{"compound": "Y,F-codoped t-HfO2 (P42/nmc) with 6.25% Y on the cation sublattice and 3.12% F on the anion sublattice", "system": "fully relaxed Hf30Y2O62F2 supercell, one special quasi-random structure", "method": "LDA", "remark": "the same calculation in r2SCAN+rVV10 missed its lab check; the tetragonal cell is distorted, and is tetragonal only on average", "energy relative to the polar orthorhombic Pca2_1 phase [meV per formula unit]": 57.4}
{"compound": "AgAuZn2", "space_group": "Fm-3m, cubic", "system": "r2SCAN-optimized geometry", "method": "PBEsol", "Fermi velocity averaged over the Fermi surface [×10⁵ m/s]": 14.3}
{"compound": "3C-SiC", "space_group": "F-43m", "system": "Ru on Si's site, neutral", "method": "r²SCAN + T-matrix and Boltzmann transport", "remark": "this method missed its lab check; may not be converged in the phonon mesh; rough, as it's largely extrapolated to long waves", "lattice thermal conductivity at room temperature for a defect concentration of 1 × 10²¹ cm⁻³ [W/(m·K)]": 80.8}
{"compound": "gaseous Ti(NH3)", "system": "name: amminetitanium", "method": "binary-encounter-Bethe (BEB) theory on Hartree-Fock orbitals with an ωB97M-V threshold", "remark": "not checked against measurements; Hartree-Fock's electronic state may differ from DFT's", "k_ion (Maxwellian electrons, kBT = 2 eV) [m³/s]": 6.6e-15, "k_ion (Maxwellian electrons, kBT = 3 eV) [m³/s]": 2e-14, "k_ion (Maxwellian electrons, kBT = 5 eV) [m³/s]": 5.6e-14, "k_ion (Maxwellian electrons, kBT = 10 eV) [m³/s]": 1.4e-13}
{"compound": "antipolar Pbca phase of HfO2 with 6.25% Ce substitution on the cation sublattice", "system": "polar-phase (111) in-plane lattice, ε∥ = -2%, this phase in its lowest-energy epitaxial orientation, single quasirandom Hf30Ce2O64 supercell", "method": "r²SCAN+rVV10", "average Bader charge of Ce [e]": 2.41, "average Bader charge of Hf [e]": 2.73, "average Bader charge of O [e]": -1.35}
{"compound": "amorphous-phase InGaZnO4", "system": "O atom (bonded to 2 In and 2 Zn; 3.17 Å from the defect) at interstitial H (charge +1; as a hydroxyl; nearest metals Ga at 2.5 Å, In at 2.7 Å, In at 2.8 Å, Ga at 3.1 Å and In at 3.1 Å)", "method": "r²SCAN", "remark": "such values missed their lab check; a learned potential made the glass", "¹⁷O quadrupolar coupling constant C_Q [MHz]": -3.21, "electric field gradient asymmetry parameter": 0.33}
{"compound": "β-Ga2O3 (C2/m) with 8.33% Lu occupancy of the Ga sublattice (N_Lu = 3.2×10²¹ cm⁻³)", "system": "periodic array of neutral dopants, site beside 6 O, at the undoped r2SCAN lattice, site symmetry m", "method": "r²SCAN", "remark": "not checked against measurements", "interatomic distance from Lu averaged over its first nearest neighbors (1NN) [Å]": 2.150, "shortest Lu nearest-neighbor distance [Å]": 2.079, "longest Lu nearest-neighbor bond length [Å]": 2.223, "displacement Δr of Lu relative to the host lattice site [Å]": 0.14, "average nearest-neighbor distance of the replaced atom in the undoped crystal [Å]": 1.998}
{"compound": "HfO2 in the orthorhombic Pbcn structure", "system": "film constrained in plane to the (001) net of the polar phase, biaxially strained by -2%, in its own energetically favored orientation", "method": "HSE06 on r²SCAN+rVV10 geometries", "remark": "not checked against measurements", "energy of the highest filled state with respect to the polar Pca2_1 film's, with the anions as the alignment reference [eV]": -0.47, "ΔE_CBM vs polar Pca21 film (anion alignment) [eV]": 0.04}
{"compound": "F on O's site in amorphous In-Ga-Zn oxide (In:Ga:Zn = 1:1:2)", "system": "at an O site originally bonded to Ga at 1.83 Å, Zn at 1.95 Å, Zn at 1.97 Å, Zn at 2.05 Å", "method": "r²SCAN", "remark": "a learned potential made the glass; not checked against measurements; one site in one model", "reaction energy Er for occupying the vacant O site from ½F2 (charge state going from 0 to +1, electron chemical potential at the CBM, negative if downhill) [eV]": -4.46, "reaction energy Er for occupying the vacant O site from ½F2 (charge state going from +2 to +1, electron chemical potential at the CBM, negative if downhill) [eV]": -4.88}
{"compound": "c-elemental silicon", "system": "interstitial tantalum, charge +1, spin 1, about C3v symmetry, nucleus: Si with 4 Si at 2.33 to 2.36 Å, 4.82 Å from the atom with the most spin, mean of 3 alike", "method": "HSE06", "remark": "the ground state is unsure; sensitive to the k-mesh; the isotropic part lacks core polarization", "A_iso(²⁹Si) [MHz]": -16.2, "b(²⁹Si) (A∥ = a + 2b) [MHz]": -1.67}
{"compound": "the reaction cyclo[C(CH)CHCHCHCH]* + O* → cyclo[C(C)CHCHCHCH]* + OH* on Rh(211)", "method": "harmonic transition-state theory on RPBE//rev-vdW-DF2", "log10 of the forward reaction rate per site in s⁻¹ at unit coverages and 200 °C": 4.1, "log10 of the forward reaction rate per site in s⁻¹ at unit coverages and 300 °C": 5.6, "log10 of the forward reaction rate per site in s⁻¹ at unit coverages and 400 °C": 6.7, "log₁₀(k_−1/s⁻¹), reverse step, per site with θ = 1 for each reacting adsorbate, T = 300 °C": 1.0}
{"compound": "binding of neutral C6H6O2 to [Sn(OH)4(H2O)2] in water yielding [Sn(C6H4O2)(OH)2(H2O)2] and 2 H2O", "system": "ligand, in any protonation state: catecholate", "method": "r²SCAN-D4/SMD//B3LYP-D4 with 12 explicit outer waters", "remark": "not checked against measurements, and ωB97M-V/SMD's mean absolute error on binding constants is 1.8 log units", "log Keq at 25 °C": 5.7}